Calculated properties

[MACE-MPA-0 (machine-learned potential)] AlSb [F-43m]: aggregate compressional wave velocity VP = 4.590 km/s, transverse elastic wave velocity in the polycrystal = 2.461 km/s, elastic-constant Debye temperature TD = 263.6 K [lab value: longitudinal speed of sound 4.85 km/s (298 K), transverse speed of sound 2.84 km/s, Debye temperature 295.4 K (zincblende, from elastic constants, referred to 0 K)]
[MACE-MPA-0+D3(BJ) (machine-learned potential)] 4H-SnS2 [P63mc], sheet, 3 layers: cleavage energy = 0.38 J m-2
[DFT-LDA] ScS, (001)-oriented slab, slab thickness of about 8 Å: vacuum work function = 3.01 eV
[DFT-LDA] MnP-type IrSi [#62]: D(E) averaged from about 0.2 eV below to about 0.2 eV above EF = 0.401 states/eV per atom
[r2SCAN meta-GGA] Mo2WNbTa2 [#35]: D(E) averaged from about 0.4 eV below to about 0.4 eV above EF = 0.674 states/eV per atom
[PBE+D3(BJ)] LiCuBr2 [P-4m2], sheet, 4 layers: computed direct band gap = 1.983 eV
[HSE06 hybrid DFT] Sc5YN6 [#12]: computed Eg = 0.95 eV
[DFT (PBE)] rock-salt SnSb (110) surface, t_film = 12.9 Å: vacuum work function = 4.36 eV
[DFT (PBEsol)] Ir2CeP2 (100) surface [#129], t_film = 4.1 Å: vacuum work function = 4.35 eV
[vdW-DF] fluorite CdF2 [Fm-3m]: electron effective mass = 0.38 m0 [lab value: electron mass 0.4 m_e]
[optB86b-vdW] HfTi3CN3 [#160]: D(E) averaged from about 0.4 eV below to about 0.4 eV above EF = 0.365 states/eV per atom
[DFT (PBEsol)] hexagonal Ta2N (10-10) surface [#162], t_film = 18.2 Å: vacuum work function = 4.13 eV
[DFT (PBE)] BiSbTe3 [R3m] (remark: doubtful: the gap is so narrow that the bands may be crossed or inverted): computed direct band gap = 0.130 eV
[r2SCAN meta-GGA] RuGe [Pm-3m], neutral Ru vacancy, 32-atom cell, Ru-rich: formation energy = 1.44 eV
[DFT (PBEsol)] rutile VO2 (100) surface, t_film = 4.6 Å (remark: doubtful): D(E) averaged from about 0.2 eV below to about 0.2 eV above EF = 0.985 states/eV per atom
[PET-OMAD-S (machine-learned potential)] Tl3AsSeS2 [Cm]: bulk modulus = 25 GPa
[BLYP] TaRhO4 (110) surface [#109], t_film = 7.1 Å: computed Eg = 0.40 eV
[HSE06 hybrid DFT] beta-Si3N4 (0001) surface, t_film = 7.3 Å: electron affinity χ = 3.43 eV [lab value: Si3N4 (amorphous): electron affinity 2.1 eV]
[r2SCAN meta-GGA] NbTaTi2C4 [#8]: lattice parameter a = 5.406 Å, unit-cell parameter b = 3.122 Å, c-axis length = 10.32 Å, volumetric mass density = 8.090 g cm⁻³, mean nearest-neighbour distance = 2.196 Å, mean separation ⟨d⟩ between niobium and its 6 closest neighbors = 2.226 Å
[r2SCAN meta-GGA] TiHfGe2Si2 (100) surface [#5], t_film = 4.4 Å: vacuum work function = 4.32 eV
[LAK] NaSbO2 [#15], neutral vacant antimony site, 32 atoms per supercell: net spin magnetic moment per cell = 1 μ_B, highest spin magnetic moment among all atomic sites = 0.086 μ_B
[rev-vdW-DF2] MoWSe2S2 [#187], neutral sulfur antisite on the tungsten site, 24 atoms per supercell: mean radial shift ⟨Δr⟩ of the defect's first neighbours (negative if inward) = 0.042 Å, largest displacement magnitude among host-lattice atoms = 0.072 Å
[DFT (PBEsol)] TiHfGe2 [#38]: lattice parameter a = 7.467 Å, unit-cell parameter b = 3.800 Å, c-axis length = 4.781 Å, volumetric mass density = 9.096 g cm⁻³, mean nearest-neighbour distance = 2.635 Å, separation of the closest pair of atoms = 2.602 Å
[PET-OMat-S (machine-learned potential)] MnS (110) surface [#225], t_film = 5.1 Å: E_surf = 0.79 J m-2
[rSCAN] MoSeTe [#186], 2D sheet, N = 2 layers (remark: doubtful): electron affinity χ = 3.56 eV
[PET-OMat-S (machine-learned potential)] wurtzite CdS, neutral interstitial cadmium, 36-atom supercell, S-rich conditions: formation energy = 3.40 eV
[r2SCAN meta-GGA] NiFeP4 (110) surface [#10], t_film = 5.0 Å (remark: doubtful: it includes the strain energy of another functional's geometry): E_surf = 0.90 J m-2
[r2SCAN+SOC] NaTh3 [Pm-3m], neutral Th interstitial, 32-atom cell: D(E) averaged from about 0.4 eV below to about 0.4 eV above EF = 1.287 states/eV per atom
[PBE0@PBE] SrI2 [Pnma], (001) surface, 17.0 Å film: electron affinity χ = 2.41 eV
[DFT (PBEsol)] LuF3 [#164]: lattice parameter a = 3.863 Å, c-axis length = 4.267 Å, volumetric mass density = 6.986 g cm⁻³, mean nearest-neighbour distance = 2.206 Å, separation of the closest pair of atoms = 2.134 Å [lab value: LuF3 (orthorhombic, Pnma): density 8.3 g/cm³ (298 K)]
[revTPSS] Ru4GeP [#99]: D(E) averaged from about 0.4 eV below to about 0.4 eV above EF = 0.935 states/eV per atom
[DFT (PBE)] PdPtCo2 (110) surface [#47], t_film = 6.5 Å: D(E) averaged from about 0.2 eV below to about 0.2 eV above EF = 1.157 states/eV per atom, spin polarisation in the vicinity of the Fermi level = -73.88 %, highest spin magnetic moment among all atomic sites = 2.014 μ_B